Simulation summary

PBEsol predicts that YCuS2 (R-3m) has an energy of formation of -1.31 eV per atom.
LDA gives ZnAl$_4$As$_4$S (#160) (remark: doubtful: it includes the strain energy of another functional's geometry) an energy of formation of -0.58 eV per atom.
r2SCAN gives Fe$_6$IrAl (#166) a net moment of 2.13 μB per atom.
HSE12 gives NiAg$_4$ (#71) (in the AuAg$_4$ lattice) a calculated band gap of 0.00 eV.
r2SCAN gives BaSrPb2Zn2N4 (Amm2) an energy of formation of -0.12 eV per atom.
r2SCAN gives Mg2InO4 (I4/mmm) a volume of 13.0 Å³ per atom.
SevenNet-0 (machine-learned potential) predicts that TlHF$_2$ (#194) has a lowest optical phonon at the zone centre (negative if imaginary) of 14.78 cm⁻¹.
r2SCAN predicts that TiAl$_3$Cu$_{12}$ (#42) (under uniaxial strain of +1% in the [100] direction) has a lattice constant a of 8.517 Å, a lattice constant b of 10.20 Å, a lattice constant c of 9.028 Å, a density of 7.549 g/cm³, a mean distance to the nearest neighbour of 2.533 Å and a shortest distance from Cu to its first shell of neighbours of 2.502 Å.
r2SCAN predicts that LaKF$_4$ (#123) (in the LaAgF$_4$ lattice) (remark: doubtful) has a mean electron mass of 4.17 electron masses.
MACE-MPA-0 (machine-learned potential) gives Hf2Nb2WC5 (R3m) a volume of 11.6 Å³ per atom.
evGW0@r²SCAN gives CdTiO3 (Pnma) (+0.8% uniaxial strain along [001]) an onset of strong absorption (10 per μm) of 4.208 eV, a reflectance at 589 nm of 17.07 %, a refractive index at 589 nm of 2.408, an extinction coefficient at 589 nm of 0.000, a refractive index at 193 nm of 1.655 and an extinction coefficient at 193 nm of 1.343.
PET-OMat-S+D3(BJ) (machine-learned potential) predicts that In$_3$Al$_2$PSb$_4$ (#8) has an elastic Debye temperature of 231.2 K.
HSE06 predicts that Ga$_4$GeSb$_2$Te (#8) (remark: doubtful: it includes the strain energy of another functional's geometry) has an energy relative to the I-42m order of 32.69 meV/atom.
MS1 predicts that VPt$_5$ (#123) has an energy of formation of -0.32 eV per atom.
mBEEF predicts that GeH$_4$ (#217) (at p = 1 GPa) (remark: doubtful) has a hole mass (harmonic mean over directions) of 1.063 m_e.
r2SCAN predicts that TiIrGe (P-6m2) has an energy of formation of -0.75 eV per atom.
BEEF-vdW predicts that NbS (#187) (-1% biaxial strain parallel to (10-10)) has a density of states within about 0.2 eV of the Fermi level of 0.633 states/eV per atom, a mean Fermi velocity of 5.523 10⁵ m/s, an energy relative to the unstrained cell of 3.649 meV/atom and a mean in-plane stress, positive in tension of -3.543 GPa.
SevenNet-0 (machine-learned potential) gives Rh$_4$Ni$_3$ (#8) (at p = 7.5 GPa) a volume of 12.7 Å³ per atom.
HSE06 gives Cr$_3$NbHf$_2$N$_6$ (#156) (at p = 10 GPa) a calculated band gap of 0.00 eV.
MACE-MPA-0 (machine-learned potential) gives Ag$_4$Ga$_3$ (#107) (remark: without LO-TO splitting) a top optical phonon of 135 cm⁻¹.
LDA gives Zn$_4$N (#221) a density of states within about 0.2 eV of the Fermi level of 0.310 states/eV per atom.
PBEsol predicts that MnWSe4 (P2/c) has an energy of formation of -0.31 eV per atom.
r2SCAN gives Na5H4F (R-3m) (+1% biaxial strain in the (0001) plane, other dimensions held) a mean electron mass of 0.52 electron masses.
HSE06 gives SrSn$_5$Te$_6$ (#12) a volume of 33.2 Å³ per atom.